Calculated properties

[PET-MAD-S 1.6 (machine-learned potential)] LaBaTe2 (space group P4/mmm), S on the Te site (next to 4 Ba and 2 La), site fraction 1/16: energy of substitution = -0.7 eV
[PET-OMat-S (machine-learned potential)] AlFeCo2 (space group Fm-3m), Ge on the Fe site, site fraction 1/8: energy of substitution = 0.0 eV